r²SCAN gives the α-LaS₂(100) surface (S termination above La) an isotropic surface stress f (tensile positive) of 2.0 N/m.